Simulation summary

According to PET-OMat-S+D3(BJ) (machine-learned potential), ScInGa2O6 (space group R3) (38% unlike-species pairs, R3 ordering) has an energy per atom referenced to the R3-ordered phase with 25% unlike pairs of 0.835 meV atom⁻¹. According to LDA, In2GaAlS6 (space group R3) (62% unlike-species pairs, R3 ordering) (remark: doubtful: it includes the strain energy of another functional's geometry) has an energy per atom referenced to the R3-ordered phase with 25% unlike pairs of 13.27 meV atom⁻¹.